Calculated properties

Y5Sn3 (I4/mcm), 119Sn Mössbauer spectrum
functional: r2SCAN meta-GGA
mean isomer shift against CaSnO3 or SnO2: 1.75 mm/s

C16H10Br2F4N2 (P-1)
functional: r²SCAN+rVV10 shifted to the HSE06 gap
onset of direct absorption at 1 per μm: 3.89 eV
computed onset above band gap: 0.09 eV
onset of direct absorption at 10 per μm: 4.29 eV
direct absorption at 589 nm: 0.00 per μm
efficiency of an ideal solar cell 0.5 μm thick by direct absorption: 0.1 %

LiTl2NbS4 (Fddd)
functional: r²SCAN+rVV10
field gradient Vzz (Li): 0.039 ×10²¹ V/m²
field gradient's asymmetry (Li): 0.95
quadrupole coupling size (Li): 0.038 MHz
highest NQR line (Li): 0.022 MHz
field gradient Vzz (Tl): -5.84 ×10²¹ V/m²
field gradient's asymmetry (Tl): 0.38

Ba2BiIr3O12 (C2/m)
functional: r2SCAN meta-GGA
log moment slope with log volume: 1.78
hydrostatic bulk modulus: 99.7 GPa

TaCoIr2 (P4/mmm)
functional: r2SCAN meta-GGA
nearest neighbours (Co–Ir): 2.69 Å
nearest neighbours (Ta–Ir): 2.69 Å

ScZrZn2 (P4/mmm)
functional: r2SCAN meta-GGA
magnetic moment: 0.11 μB/atom

Y2Co2In (C2/c)
functional: r2SCAN meta-GGA
formation energy: -0.25 eV/atom

FrAcPo2 (R-3m)
functional: r²SCAN shifted to the HSE06 gap + SOC
refractive index at 589 nm (across c): 3.26
refractive index at 589 nm (along c): 2.95